compound	symmetry	system	functional	remark	result
Au2ScSi	#63	-	BEEF-vdW	-	DOS within ~0.2 eV of EF 0.410 states/eV per atom
YAl	Cmcm	-	hybrid DFT (HSE06)	-	DOS within ~0.2 eV of EF 0.895 states/eV per atom; Fermi velocity averaged over the Fermi surface 3.388 10⁵ m/s
CNO2Sc4	#139	(100) surface, 4.5 Å thick	vdW-DF-C09	doubtful	DOS within ~0.2 eV of EF 0.291 states/eV per atom
Au2Ga2ScY	-	slab model of the (11-20) surface, t ≈ 9 Å, outermost Au atoms replaced with Hg	hybrid DFT (HSE06)	-	DOS within ~0.2 eV of EF 0.510 states/eV per atom
CsCo2S2	I4/mmm	-	TM	-	DOS within ~0.2 eV of EF 0.747 states/eV per atom; spin polarisation near the Fermi level 43.80 %; largest local spin magnetic moment μ_spin 0.773 μB
Ge2NiTi	#129	(101) surface, 10.1 Å thick	r2SCAN+rVV10	-	DOS within ~0.2 eV of EF 0.632 states/eV per atom
MnFeGa	I4mm	(110) surface, 3.7 Å film	hybrid DFT (HSE06)	-	DOS within ~0.2 eV of EF 0.270 states/eV per atom; spin polarisation near the Fermi level -8.91 %; largest local spin magnetic moment μ_spin 4.080 μB
AuMgSr	#62	(010) surface, 6.7 Å thick	DFT (r2SCAN)	-	DOS within ~0.2 eV of EF 0.642 states/eV per atom
ordered Zr0.5Ti0.5Pd	#123	(110) surface, 8.7 Å thick	DFT (LDA)	-	DOS within ~0.2 eV of EF 1.140 states/eV per atom
GeInMg2Sr	#107	(100) surface, 9.1 Å thick	DFT-PBEsol	doubtful	DOS within ~0.2 eV of EF 0.405 states/eV per atom
SbSiTi	#129	(100) surface, 5.4 Å thick	hybrid DFT (HSE06)	-	DOS within ~0.2 eV of EF 0.465 states/eV per atom
Mg2RhZr	#139	(100) surface, 4.3 Å thick	hybrid DFT (HSE06)	-	DOS within ~0.2 eV of EF 0.613 states/eV per atom